Simulation summary

With ωB97X-D3(BJ), we obtain for gaseous CF3OCH3⁺ (doublet, cation of: methyl trifluoromethyl ether) an unpaired spin population on oxygen from Hirshfeld analysis of 0.62, a Hirshfeld ρ_spin(C not bonded to H) of 0.01, a lowest integrated spin density on a single F atom (Hirshfeld partitioning) of 0.00 and a maximum Hirshfeld spin population on a single F atom of 0.01.